At the DFT-LDA level, LaIr2B2 (Fddd) shows a density of electronic states g(E) within roughly 0.2 eV on either side of the Fermi level of 0.429 states/eV per atom.
According to SevenNet-0 (machine-learned potential), CuAl2-type FeGe₂ (under biaxial strain of +0.8% in the (110) plane) has an atomic volume of 14.5 Å³ per atom.
At the HSE12 level, NiAuSn₂ (P-3m1, No. 164) shows a calculated energy gap of 0.00 eV.
At the optPBE-vdW level, Ca3Pt4Zn (I4/mmm) shows a formation enthalpy of -0.78 eV atom⁻¹.
According to r2SCAN meta-GGA, CsHTe (P2₁/m, No. 11) has a calculated energy gap of 2.90 eV.
At the AM05 level, ScGaAl2N4 (P-42m) (-1.5% uniaxial strain along [001]) shows an energy relative to the unstrained structure of 0.964 meV atom⁻¹ and an axial stress under uniaxial loading (tensile positive) of -1.688 GPa.
At the BLYP level, Ba₂Ag₂S₂Se (C2/m, No. 12) shows a calculated energy gap of 1.09 eV.
At the HSE06 hybrid DFT level, InGa₂N₂As (P3m1, No. 156) (at 15 GPa) shows an atomic volume of 14.6 Å³ per atom.
According to HSE12s, Mo₂B₃ (Imm2, No. 44) has a density of electronic states g(E) within roughly 0.2 eV on either side of the Fermi level of 0.268 states/eV per atom.
According to MACE-MPA-0 (machine-learned potential), Zn₅S₂Se₂Te (R3m, No. 160) (under biaxial strain of +3% in the (10-10) plane) has an atomic volume of 24.3 Å³ per atom.
According to HSEsol, V₄NiZn (P4/mmm, No. 123) has a density of electronic states g(E) within roughly 0.4 eV on either side of the Fermi level of 0.608 states/eV per atom.
According to rev-vdW-DF2, SrMo₂SiGeC (P4mm, No. 99) has a density of electronic states g(E) within roughly 0.4 eV on either side of the Fermi level of 0.476 states/eV per atom.
According to DFT-LDA, Ti3InB (Pm-3m) has a wavenumber of the lowest-lying optical phonon at the Brillouin zone centre (negative if imaginary) of 153.1 cm-1.
According to HSE06 hybrid DFT, D022 VNi₃ (I4/mmm, No. 139) (+1.5% (001) biaxial strain, out-of-plane dimension fixed) has a calculated energy gap of 0.00 eV.
According to vdW-DF2, Ba₃Lu₂S₆ (I4/mmm, No. 139) has a formation enthalpy of -2.44 eV atom⁻¹.
According to r2SCAN+SOC, Sr2SnPbSi (Pm) (+2.4% biaxial strain in the (010) plane) has a density of electronic states g(E) within roughly 0.2 eV on either side of the Fermi level of 0.420 states/eV per atom, an energy relative to the unstrained structure of 9.346 meV atom⁻¹ and an avg. in-plane stress (+ = tension) of 1.811 GPa.
According to HSE06 hybrid DFT, Cd₂AgGaTe₄ (I-42m, No. 121) has a calculated energy gap of 1.34 eV.
According to mBEEF, Ca₂CuB (R3m, No. 160) (remark: doubtful: it includes the strain energy of another functional's geometry) has a formation enthalpy of 0.11 eV atom⁻¹.
At the HSE06 hybrid DFT level, In6N4PAs (P3m1) shows a calculated energy gap of 0.00 eV.
At the DFT-LDA level, Y₃PdZn₂ (P-3m1, No. 164) shows a density of electronic states g(E) within roughly 0.2 eV on either side of the Fermi level of 0.566 states/eV per atom.
According to OFR2, AgGa₂Ge (P4/mmm, No. 123) (remark: doubtful: it relaxed to a cell whose proportions differ from the given one's by over 8%) has a formation enthalpy of 0.20 eV atom⁻¹.
According to DFT-LDA, Ta5V (P4/mmm) has an atomic volume of 16.5 Å³ per atom.
According to HSE06 hybrid DFT, K₅H₄Cl (Immm, No. 71) has a calculated energy gap of 4.65 eV.
According to DFT (PBEsol), Sn2As2Te5 (Cm) (on the lattice of Sn2Sb2Te5) has a wavenumber of the lowest-lying optical phonon at the Brillouin zone centre (negative if imaginary) of -81.77 cm-1.